a single Mo adatom on one layer of pseudomorphic Pd on Mo(110) was studied in transition-state theory on r2SCAN+rVV10 (remark: not checked against measurements; functionals disagree on its spin; the added element's arrangement is assumed; the prefactor is assumed, and may be tenfold off), where its exchange rate per path with a surface atom at 25 °C equals 0.45 s⁻¹, its exchange rate per path with a surface atom at 100 °C equals 160 s⁻¹, its exchange rate per path with a surface atom at 250 °C equals 140000 s⁻¹ and its exchange rate per path with a surface atom at 400 °C equals 5.7e+06 s⁻¹.
a lone Mo ad-atom on Al(111) was studied in transition-state theory on RPBE with r2SCAN+rVV10's prefactor (remark: the same calculation in r2SCAN+rVV10 missed its lab check on barriers; a lower route may have been missed; a lower site may have been missed; functionals disagree on its spin; the prefactor is assumed, and may be tenfold off; only a scale, as the barrier is under 3 kT), where its exchange rate per path with a surface atom at 400 °C equals 3.3e+11 s⁻¹.